Computed values

| Crystal | Space group | System | Theory | Vacuum work function [eV] |
|---|---|---|---|---|
| La6AlSb2 | P-62m | (10-10) surface, 14.7 Å film | HSE12 | 2.65 |